Calculated properties

2H-CuO2Y [P63/mmc], +2.4% [11-20]/[1-100] shear strain by PET-OMat-S (machine-learned potential) → elastic strain energy 1.975 meV atom⁻¹, shear stress 1.616 GPa
indium gallium aluminum arsenide (In2GaAlAs4) [P-4m2] by PET-OMAD-S (machine-learned potential) → second-order elastic constant C44 37.48 GPa, ν_H 0.291, empirically estimated Vickers hardness 4.337 GPa, polycrystalline longitudinal sound velocity 4.366 km/s, transverse sound velocity v_t of the polycrystalline aggregate 2.370 km/s, Debye temperature Θ_D from the average sound velocity 267.8 K